[r2SCAN+rVV10] adsorbed N₂H₄ on a bare monoclinic HfO₂ (1̄11) surface, coverage 0.76 × 10¹⁴ cm⁻², molecular state: shortest N_ads–Hf_surf bond distance = 2.44 Å, minimum H-bond length, adsorbate N-H···O (H···acceptor distance) = 1.88 Å, largest change in N-H bond length on adsorption = 0.030 Å, largest change in N–N bond distance upon adsorption = 0.022 Å